Simulation summary

ωB97X-D3(BJ) predicts that the pre-reaction complex of the gas-phase oxidative addition IrCl3 + CH3CH2I → Ir(C2H5)Cl3I (S = 1) has a ΔS(298 K, 1 bar) relative to separated reactants of -165.7 J/(mol K), a total Hirshfeld charge of the reactant 1 fragment of -0.37 e and a net spin population on the first reactant fragment of 1.93.

HSE06 on r2SCAN geometries gives the recoil ejection of S from the surface of GaAs(100)-(2×2), ending in As-S pairs (kick along the outward normal to the S atom, which has 2 S-Ga and 1 S-As bonds to the surface and lies 0.35 Å below the highest atom, 1.28 nm² cell at 0 K) (remark: not checked against measurements) an energy to remove a neutral S atom to infinity without relaxation of 5.91 eV.

r2SCAN with half a core hole gives an O atom (neighbours Ga at 1.82 Å (which has 4 O), Zn at 1.99 Å (4 O), Zn at 2.07 Å (4 O), Zn at 2.10 Å (4 O)) in amorphous gallium zinc oxide with an atomic Ga:Zn ratio of 1:5 (quenched sample no. 5, free of defects, convolved with a 1 eV broadening function, energies calibrated on the observed peak of ZnO) (remark: such values missed their lab check; a learned potential made the glass) an O K-edge absorption onset at a cross section of 0.25 Mb of 532.48 eV, a normalized first moment of the O K-edge XAS spectrum over 528–548 eV of 539.04 eV, a 1st peak energy in O K-XANES (of 3 peaks) of 535.1 eV, an O K-edge photoabsorption peak location (no. 2 of 3) of 538.4 eV and an O K-edge XANES peak position (peak 3 of 3) of 545.4 eV.

PBE0-D3(BJ)/SMD//B3LYP-D4 predicts that the aqueous cleavage of the Si-O bond of Si(OSiH3)2(NH2)-OSiH3 (a cluster model of silicon oxynitride) by H3PO4 (3 further explicit waters, etchant at 1 mol/L, associative path) (remark: this method missed its lab check; probably overstates the barrier, as another protonated group would leave first; rough, as its top isn't a saddle) has an activation free energy at 25 °C (largest rise from the reactants or any earlier minimum) of 46.8 kJ/mol and a log10 k (Eyring, per bond, k in s⁻¹, 25 °C, 1 M etchant) of 4.6.

PBE0-D3(BJ)//ωB97X-D3(BJ) gives the gas-phase dissociation Hf(NMe2)3(NSi2H6) → Hf(NMe2)2(NSi2H6) + NMe2 (remark: not checked against measurements) a dissociation energy at 0 K of 3.99 eV.

r2SCAN-D4//ωB97X-D3(BJ) predicts that the gas-phase protolysis SiH3N(CH3)2 + (CH3)3CNH2 → SiH3NHC(CH3)3 + HN(CH3)2 (remark: the same calculation in ωB97M-V missed its lab check on activation energies) has an enthalpic barrier at 298 K from infinitely separated reactants along the singlet reaction path of 89.4 kJ/mol.

r2SCAN with semicore states predicts that a Zn atom (bonded to 4 O at 1.95 to 2.04 Å) in amorphous gallium zinc oxide with an atomic Ga:Zn ratio of 1:2 (quenched structure 4, no defects) (remark: such values missed their lab check; a learned potential made the glass) has a ⁶⁷Zn quadrupolar coupling constant C_Q of -17.1 MHz.

r2SCAN on r2SCAN+rVV10 geometries gives an O atom (bonded to C and Si) of intact adsorbed (3-aminopropyl)triethoxysilane on clean Ru(0001) (adsorbate coverage of 0.63 per nm²) (remark: the hole is probably overscreened in this small cell; a charge-transfer final state, so the main line may lie higher) a net Bader charge of the core-ionized oxygen atom, core-hole charge included of -0.80 e and an extra electrons in the adsorbate's Bader volumes with the core hole relative to the ground state (overestimate of charge transfer) of 0.48.

rev-vdW-DF2 gives the band of the bend of OH bonded to Ga and In (the higher in wavenumber of 2 such; one mode per cell) at the reacting site before the step O-H* + O-SiH2(NHtBu)* → (O)2SiH2* + tBuNH2 (earlier: SiH2(NHtBu)2 binds at O-H and loses NHtBu as tBuNH2) on a-InGaZnO4 (6.9 OH/nm²) (cell covering 1.2 square nanometres) (remark: not checked against measurements; one small patch, and a learned potential made the glass) an infrared intensity per cell for polarization perpendicular to the surface of 7.4 km/mol.

r2SCAN on PBEsol geometries gives anti-site disordering in CoSi2 in No. 225 (chemical long-range order 0.89 (1 ordered, 0 random), spin-polarized from a ferromagnetic start) (remark: this functional tends to overestimate metals' moments) a mean absolute local magnetic moment of 0.06 μ_B and a largest absolute magnetic moment on any atom of 1.81 μ_B.

rev-vdW-DF2 predicts that MoOCl4 on the (110) surface of molybdenum precovered with 5.3 CO species per nm² (1.12 nm² of surface per periodic cell) (remark: a pose with a barely broken bond is lower; an adsorbed state may be short-lived; it may split as it lands) has a shortest adsorbate-surface Mo-Mo bond length of 2.54 Å, a shortest interfacial Cl–Mo bond, adsorbate Cl to surface Mo of 2.58 Å, a shortest interfacial O–Mo bond, adsorbate O to surface Mo of 2.11 Å, a maximum Mo–Cl bond distance in the adsorbate of 2.51 Å and a d_Mo–O of the adsorbed species of 2.12 Å.

rev-vdW-DF2 gives the reaction Ti(CH3)2Cp2(g) + 2 SiH3N(CH3)2(g) → TiSi2(s) + 2 CpH(g) + 2 CH3NCH2(g) + 1/2 C2H4(g) + 3 H2(g) + CH4(g) (remark: this method missed its lab check, putting depositions too far uphill) an E_elec(products) − E_elec(reactants) of 2.61 eV, a ΔrG at 200 °C, pi = 1 bar for every gas of -1.26 eV, a ΔrG at 300 °C, pi = 1 bar for every gas of -1.98 eV and a ΔrG at 400 °C, pi = 1 bar for every gas of -2.69 eV.

HISS predicts that an O vacancy with added H and F near the interface of SiO2 on the polar faces of 4H-SiC (a-SiO2, 0.9 Å from interface 1 with the Si-terminated (0001) face of 4H-SiC) (remark: one site in one model; its depth differs with its charge; not checked against measurements) has an energy to remove the bound H and F as free atoms at constant charge 0 of 7.07 eV, a binding energy (positive if bound) relative to a free H atom and a free F atom (Fermi level at mid-gap of 4H-SiC) of 7.07 eV and a binding energy (positive if bound) relative to a free H atom and a free F atom (Fermi level at the CBM of 4H-SiC) of 7.07 eV.

PBEsol ΔSCF on r2SCAN+rVV10 geometries gives an O atom (in C5H2F6O2; bonded to C, and to Si of the surface; accepting an H bond from O) of reacted hexafluoroacetylacetone (enol) (inserted into a surface Si-Si bond) on fluorine-passivated Si(100)-2×1 surface with a single F on every dimer atom (adsorbate coverage of 0.85 per nm²) (remark: not checked against measurements; other products may be lower) a core-level O 1s binding-energy shift relative to O bonded to C in gaseous Hhfac of -0.46 eV.

r2SCAN meta-GGA gives an O atom (neighbours Ga at 1.84 Å (which has 4 O), Ga at 1.86 Å (5 O), Ga at 1.93 Å (4 O); 2.46 Å from the defect) at an O vacancy with two H 3.9 and 4.1 Å away (charge 0; as two H on metals; the missing O was bonded to 3 Ga; the metals nearest to the vacant site are Ga at 2.1 Å, Ga at 2.1 Å, Ga at 2.8 Å, Ga at 2.9 Å and Ga at 2.9 Å) in amorphous In-Ga oxide (In:Ga = 1:5) (remark: not checked against measurements; a learned potential made the glass; includes a lasting rearrangement of the glass; with the core hole its sign may differ) an O 1s XPS binding energy shift (initial-state approximation) referenced to the mean of all O sites in the defect-free film of -0.35 eV and an initial-state oxygen 1s core-electron binding energy minus that of the same atom without the defect of -1.07 eV.

r2SCAN meta-GGA gives Sb on In's site at the inversion domain boundary of the type IDB* on (10-10) in InN in P63mc (charge 0) (remark: not checked against measurements) a segregation energy at the site closest to the fault plane (negative = bound) of 0.071 eV and an E_seg at the most stable site near the fault, negative for binding of -0.137 eV.

PBEsol on HSE06 geometries gives Fe on the Hf site in zircon-type HfSiO4 (charge 0, spin 3, about C1 symmetry, nucleus: O with 1 Si at 1.63 Å, 1 Fe at 2.11 Å and 1 Hf at 2.26 Å, 2.11 Å from the atom with the most spin) (remark: the ground state is unsure; not a gapped ground state in this method) a ¹⁷O A_iso of -13.3 MHz, an anisotropic ¹⁷O hyperfine coupling constant b (A∥ = a + 2b) of -1.24 MHz and a net spin within the atom's Voronoi cell of 0.135 electrons.

r2SCAN meta-GGA predicts that Ir on the Ta site in anosovite-type Ta3N5 (site 8f (6 × N, mean bond length 2.09 Å)) has a Q_Bader(Ir), q = +6 of 1.51 e, a Q_Bader(Ir), q = +5 of 1.42 e, a Q_Bader(Ir), q = +4 of 1.31 e, a Q_Bader(Ir), q = +3 of 1.17 e, a Q_Bader(Ir), q = -1 of 1.38 e and a Q_Bader(Ir), q = -2 of 1.17 e.

r2SCAN on r2SCAN+rVV10 geometries gives the adsorbed product of the step O-GaMe2* + H2O → O-GaMe(OH)* + CH4 (earlier: GaMe3 binds at O-H and loses Me as CH4) on hydroxylated wurtzite ZnO(0001), with 5.6 bridging OH per nm² (coverage 0.92 per nm²) (remark: the slab has an unscreened polarization field; the product may have lower forms) a ΔE_vac (adsorbate-covered minus adsorbate-free surface) of 0.89 eV.

r2SCAN on r2SCAN+rVV10 geometries predicts that the reaction Si-CH3 + H2S → Si-SH + CH4 of one molecule with one Si-CH3 bond in hydrogenated amorphous silicon carbide (SiC:H) with 42% H (modelled as Si40C44H60) (at one 1.89 Å bond picked as typical, with the attacked Si bonded to 4 C, and the leaving C to 3 H and 1 Si at angles of 111°, 111° and 112° to the bond) (remark: the same calculation in r2SCAN+rVV10 missed its lab check on reaction energies; the glass is a bond-switching model) has a reaction energy ΔE (from the isolated molecule and bare glass, byproduct released as gas, negative if favorable) of -0.84 eV.

DD-PBE0 on HSE06 geometries gives S on the N site paired with Zr on the Al site in wurtzite AlN (charge +1, spin 1/2, about Cs symmetry, nucleus: S with 3 Al at 2.20 Å and 1 Zr at 2.44 Å, part of the defect, 2.44 Å from the atom with the most spin) (remark: the isotropic part lacks core polarization) an A_iso(³³S) of -10.5 MHz and a dipolar part T of the ³³S hyperfine tensor (A∥ = A_iso + 2T) of -0.83 MHz.

HSE06-D3(BJ)//r2SCAN+rVV10 gives the reaction Ga (second layer) + Si (top layer) → Ga (top layer) + Si (second layer) (direct exchange between the top two layers; the two bonded atoms swap places directly, with no adatom or vacancy to help) on clean Si(001)-2×1 with −3.0% in-plane biaxial strain (cell cross-section 2.22 nm² parallel to the surface) (remark: not checked against measurements; its electronic state is in doubt; the reference surface relaxed to a lower form) a reaction barrier of 1.03 eV.

DFT (PBEsol) predicts that sulfur interfacial diffusion at the coincidence-lattice interface of Ru(0001) against N-terminated TiN(111) (commensurate 16:13 interface supercell, rotated 13.9°, TiN strained 0.3%/0.3%) (remark: the same calculation in r2SCAN missed its lab check; an idealized interface) has an activation energy for migration of the S–vacancy pair on Ru sites along [2-1-10] of 1.97 eV and an activation energy for migration of the S–vacancy pair on Ru sites along [01-10] of 1.97 eV.

HSE06 hybrid DFT predicts that a Mn interstitial defect in Si2CN4 in No. 41 (Δμi = 0 for all elements, relative to the elemental phases) (remark: a lower state may be missing; a hybrid suits this metal reservoir poorly; not checked against measurements) has a defect formation energy at mid-gap of 1.46 eV, a stable charge state q at midgap EF of 1 e, a defect formation energy of the +2 charge state for EF at the valence band edge of -4.07 eV, a defect formation energy of the +1 charge state for EF at the valence band edge of -1.43 eV, a defect formation energy of the 0 charge state for EF at the valence band edge of 2.01 eV and a defect formation energy of the -1 charge state for EF at the valence band edge of 5.76 eV.

PBE0-D3(BJ)/SMD//B3LYP-D4 gives Ti–O bond cleavage in Ti(OH)3-OTi(OH)3 (a cluster model of TiO2) by F⁻ in aqueous solution (1 further explicit water, etchant at 1 mol/L, an alternative to the lowest path found, a path on which the metal first binds the new group) (remark: this method missed its lab check; the metal has fewer neighbors than in many solids, so may react far more easily than its film; the metal may hold too few waters; with so few waters the barrier may be far off; ωB97M-V's barriers on metals are below measured ones; forms with a further bridge, which can be much lower, were left out) an activation free energy at 25 °C (largest rise from the reactants or any earlier minimum) of 58.2 kJ/mol.

r2SCAN meta-GGA gives Ga on the Si site paired with Mg on the Si site in 4H-SiC (4H polytype, charge 0, Cs symmetry, local vibrational mode: the 3rd highest of 3, mostly of atoms other than the defect's Mg, in a phonon gap) a fractional contribution to the mode kinetic energy from a C neighbour 2.15 Å away from the Mg of the defect of 0.29, a fractional contribution to the mode kinetic energy from a C neighbour 2.12 Å away from the Mg of the defect of 0.19, a fractional contribution of the defect's magnesium atom to the kinetic energy of the mode of 0.03 and a fractional contribution to the mode kinetic energy from a C neighbour 2.08 Å away from the Mg of the defect of 0.03.

r2SCAN meta-GGA predicts that GaAs (F-43m) with Y on 3.12% of the Ga sites (6.9×10²⁰ cm⁻³) (periodic array of neutral dopants, at the undoped r2SCAN lattice, site symmetry -43m) (remark: not checked against measurements) has a mean bond distance between the yttrium atom and its first neighbours of 2.706 Å, a distance of Y from the ideal lattice position of 0.00 Å and a mean NN distance dNN of the replaced atom (undoped host) of 2.454 Å.

LAK on r2SCAN geometries gives an O atom (bonded to 2 In and 1 Ga at 1.82 to 2.13 Å) in amorphous In-Ga-Zn-O (In:Ga:Zn = 10:1:1) (quenched structure 5, no defects) (remark: such values missed their lab check; a learned potential made the glass) a ¹⁷O C_Q of 5.41 MHz.

r2SCAN+rVV10 gives a loss peak (mostly the O-H stretch of hydrogen-bonded OH bonded to Si) in the infrared difference spectrum (after less before, reacting groups only, field normal to the surface, 20 cm-1 line width) of the step O-Ru(C5H5)* + HCOOH → O-Ru(O2CH)* + CpH (earlier: RuCp2 binds at O-H and loses Cp as CpH) on α-cristobalite SiO2(101) with 4.9 single silanols per nm² (1.6 nm² cell) (remark: such values missed their lab check in r2SCAN+rVV10; the product may have lower forms) a harmonic frequency of 3530 cm^-1.

r2SCAN meta-GGA predicts that N on the O site in monoclinic ZrO2 in No. 14 (O site with 3 Zr ligands, mean bond length 2.09 Å, net spin moment 1 μB when the charge is 0 and 0 μB when it is -1, metastable geometry at charge -1) (remark: one charge is never the lowest (negative U); such energies were too low in their lab check) has a classical (Franck-Condon) emission energy for radiative electron capture at charge 0 of 1.76 eV and a vertical photoionization energy for electron emission from charge state -1 of 3.82 eV.

r2SCAN meta-GGA gives N on the P site paired with an In vacancy in ZB InP (charge -3, C3v symmetry, atom: the defect's N, with 3 In as neighbours) an Einstein frequency along the stiffest axis (all other atoms fixed) of 562 cm^-1, a single-atom vibrational frequency along the axis of intermediate stiffness with all other atoms frozen of 562 cm^-1 and a lowest principal Einstein frequency of the atom with the rest of the lattice held fixed of 196 cm^-1.

HSE06 ΔSCF on HSE06+D3(BJ) geometries predicts that an O atom (bonded to 1 H at 0.97 Å and 2 Hf at 2.10 to 2.19 Å; bonded to the added H; 1.0 Å into the amorphous HfO2 from the interface) at Cl on S's site with added H (charge +2; 0.6 Å into the monolayer MoS2 from the interface) in a stack of a-HfO2/ML-MoS2 (remark: atoms' shifts narrowly missed their lab check; one small model of the interface) has a ΔEB(O 1s) referenced to the average line position inside the a-HfO2 layer without the defect of 1.69 eV.